Q: What does SG4 give for KTaSe2 in P63/mmc?
A: The hole mass (harmonic mean over directions) is 0.530 m_e, the shear modulus (Hill average) is 43.26 GPa, the Young's modulus (Hill average) is 106.7 GPa, the elastic constant C11 is 126.2 GPa and the elastic constant C12 is 39.26 GPa.